According to rev-vdW-DF2, the reaction Hf(N(CH3)2)(NH3)(Cp)* → Hf(HN(CH3)2)(NH2)(Cp)* on Hf/N-terminated HfN(100) (remark: this method puts whole depositions too far uphill) has a reaction energy with each species adsorbed separately of -0.18 eV.

According to r2SCAN+rVV10//rev-vdW-DF2, the reaction HCl* → Cl* + H* on Ru(0001) precovered with 6.9 Cl per nm² (1.02 nm² cell) (remark: not checked against measurements; an adsorbed state may be short-lived) has a reaction energy with each species adsorbed separately of -0.91 eV.

At the optB88-vdW//rev-vdW-DF2 level, the reaction Zr(N(CH3)2)* + H* → Zr* + HN(CH3)2* on Al-terminated D023-ZrAl3(110) (remark: this method puts whole depositions too far uphill) shows a reaction energy with each species adsorbed separately of 0.66 eV.